DFT results

With HSE06 on r2SCAN+rVV10 geometries, we obtain for P42/nmc tetragonal HfO2:(La,H), La on 6.25% of cation sites, H on 3.12% of anion sites (cell and ions relaxed to zero stress, single Hf30La2O62H2 SQS cell) (remark: not checked against measurements; the tetragonal cell is distorted, and is tetragonal only on average) a calculated band gap Eg (counting any defect levels) of 5.61 eV.